Computed values

Within r2SCAN+D4, CNSeI [Cmc21] is found to have a formation energy of 0.5 eV/atom.

Within r2SCAN meta-GGA, VS [Cmcm, #63] is found to have a formation energy of -1.3 eV/atom. When VS (B8, P63/mmc) is measured, the formation enthalpy is -188 kJ/mol (298 K).

PdAgCsTe2 [P2/m, #10] was studied in r2SCAN meta-GGA, where its formation energy equals -0.6 eV/atom.

OsZn [P-6m2] was studied in r2SCAN meta-GGA, where its formation energy equals 0.2 eV/atom.

BeTaB [P-62m, #189] was studied in DFT (PBE), where its formation energy equals -0.4 eV/atom.

Within r2SCAN meta-GGA, Rh2Ta [Pnma, #62] is found to have a formation energy of -0.6 eV/atom.

Ti4Cd2N3 [P-3m1, #164] was studied in r2SCAN meta-GGA, where its formation energy equals -1.4 eV/atom.

MnB [I4_1/amd, #141] was studied in DFT (PBE), where its formation energy equals -0.5 eV/atom. In experiments on MnB (Pnma), the formation enthalpy is -75.3 kJ/mol (298 K).

Tm2Pd3Si5 [Ibam] was studied in DFT (PBE), where its formation energy equals -0.8 eV/atom.

RbK2Ag3As2 [R-3m] was studied in r2SCAN+rVV10, where its formation energy equals -0.4 eV/atom.

I [I4/mmm] was studied in r2SCAN+D3, where its formation energy equals 0.1 eV/atom.

FeLiRb2F6 [P4/mmm, #123] was studied in r2SCAN+U, where its formation energy equals -2.9 eV/atom.

Bi2Ge2Sb2Te5 [R-3m, #166] was studied in DFT (PBE), where its formation energy equals -0.1 eV/atom.

MnCuTeO6 [Pnn2, #34] was studied in r2SCAN+U, where its formation energy equals -1.3 eV/atom.

Within r2SCAN meta-GGA, Cs2CaLuI6 [P-6m2] is found to have a formation energy of -1.7 eV/atom.

Within rev-vdW-DF2, Cd2ZnTe3 [R3m] is found to have a formation energy of -0.4 eV/atom.

Os2KO6 [Fm-3m, #225] was studied in DFT (PBE), where its formation energy equals -1.1 eV/atom.

orthorhombic YF3 [Pnma] was studied in r2SCAN0, where its formation energy equals -4.6 eV/atom. Measurements on it find a formation enthalpy of -410.7 kcal/mol (orthorhombic, 298 K).

Within r2SCAN meta-GGA, Ba5Ga5Pb [P-6m2] is found to have a formation energy of -0.6 eV/atom.

Within r2SCAN meta-GGA, Ga3Ti2Zr3 [P6_3/mcm, #193] is found to have a formation energy of -0.6 eV/atom.

Within DFT (PBE), H3B7O9 [R3, #146] is found to have a formation energy of -1.9 eV/atom.

Within r2SCAN meta-GGA, Sn4Ga2Mn6Sc [P6/mmm, #191] is found to have a formation energy of -0.2 eV/atom.

Within r2SCAN meta-GGA, Ti5SiAs2 [Amm2, #38] is found to have a formation energy of -0.9 eV/atom.

Mn3SeS2 [P-62m, #189] was studied in r2SCAN meta-GGA, where its formation energy equals -1.0 eV/atom.